Crystal  Case  Method  Remark  Log10 of the reaction probability per collision from the gas (300 °C, if the layer doesn't block it)
dissociation of adsorbed SiH₂I₂ into SiH₂I* and I* on Si-terminated CoSi₂(111) bearing 3.6 CO per nm²  1.12 nm² surface supercell  harmonic transition-state theory on optB88-vdW//rev-vdW-DF2  the same calculation in rev-vdW-DF2 missed its lab check on clean surfaces' barriers; any barrier to entering the layer is left out  -2.6
the reaction CH3CH2I* → C2H5* + I* on Mo(110) precovered with 2.3 acac per nm²  1.75 nm² cell, acac: acetylacetonate  harmonic transition-state theory on r2SCAN+rVV10//rev-vdW-DF2  the same calculation in rev-vdW-DF2 missed its lab check on clean surfaces' barriers; the layer has a lower arrangement that the search missed; any barrier to entering the layer is left out  -0.1